{"compound": "strontium cobalt tungstate", "space_group": "P-1", "method": "r2SCAN+U", "net magnetization [μB per atom]": 0.00}
{"compound": "Ba2Cs2F12V3", "space_group": "P-3", "method": "r2SCAN+rVV10", "ΔHf [eV per atom]": -3.43}
{"compound": "plumbic chloride", "space_group": "P2_1/m", "method": "GGA-PBE", "D_calc [g/cc]": 3.35, "energy relative to the most stable decomposition products [meV/atom]": -6, "cohesion energy [eV per atom]": 2.46}
{"compound": "PSi2U7", "space_group": "I4mm", "method": "r²SCAN", "D_calc [g/cc]": 14.26, "energy relative to the most stable decomposition products [meV/atom]": 118, "cohesion energy [eV per atom]": 5.45, "N(EF) [per eV per atom]": 1.25}